DFT results

We ran ωB97M-V/SMD//B3LYP-D4 on the second transition state in the aqueous cleavage of the Si-O bond of Si(OSi(OH)3)F2-OSi(OH)3 (a cluster model of SiO2) by HF2⁻ (3 further explicit waters, etchant at 1 mol/L, associative path; at this point: Si-F forms and H transfer) and found that its WBI of the Si–O bond to the leaving group is 0.62, its IAO charge on the central Si atom is 1.96 e, its leaving-oxygen IAO charge is -1.04 e and its Si-F Wiberg bond order (forming bond) is 0.21.
When the second intermediate in the F⁻-mediated aqueous cleavage of the Si-O bond of the SiO2 model cluster SiF3-OSi(OH)3 (1 further explicit water, etchant at 1 mol/L, associative path; at this point: adduct) is calculated with ωB97M-V/SMD//B3LYP-D4, the WBI of the Si–O bond to the leaving group is 0.56, the IAO charge on the central Si atom is 1.99 e and the leaving-oxygen IAO charge is -1.05 e.
We ran ωB97M-V/SMD//B3LYP-D4 on the second activated complex formed as H3PO4 splits the silicon–oxygen bond of Si(OH)3-OSi(OH)3 (a cluster mimicking SiO2) in aqueous solution (2 further explicit waters, etchant at 1 mol/L, associative path; at this point: H transfer) and found that its WBI of the Si–O bond to the leaving group is 0.44, its IAO charge on the central Si atom is 1.87 e and its leaving-oxygen IAO charge is -0.92 e.
We ran ωB97M-V/SMD//B3LYP-D4 on the third transition state in the aqueous cleavage of the Si-O bond of Si(OH)3-OB(OH)2 (a cluster model of borosilicate glass) by HF with HCl (3 further explicit waters, etchant at 1 mol/L, its parts already together, associative path; at this point: Si-O breaks) and found that its WBI of the Si–O bond to the leaving group is 0.21, its IAO charge on the central Si atom is 1.98 e and its leaving-oxygen IAO charge is -0.72 e.